SG4 gives SnSi3 (space group Cmcm) (-1% biaxial strain in the (001) plane) a volume per atom of 23 Å^3/atom.
AM05 gives Ta₃Cu₂ (space group I4/mmm, tetragonal) (at 4 gigapascals) a volume per atom of 15 Å^3/atom.
r²SCAN predicts that Cd8SeTe7 (space group P-4m2) has a volume per atom of 34 Å^3/atom.
r2SCAN+D3(BJ) gives ordered LiCl₀.₇₅Br₀.₂₅ (space group Pm3̄m, cubic) a volume per atom of 17 Å^3/atom.
PBEsol predicts that InGa₂AsSb₂ (space group P3m1, trigonal) ((101̄0) in-plane biaxial strain of -1.5%) has a volume per atom of 28 Å^3/atom.
PET-OMAD-S (machine-learned potential) predicts that CdGaSbS (space group R3m, rhombohedral) has a volume per atom of 27 Å^3/atom.
PBEsol predicts that MgPtCu₄ (space group F4̄3m, cubic) has a volume per atom of 13 Å^3/atom.
SCAN gives Heusler TiCo₂Si a volume per atom of 12 Å^3/atom.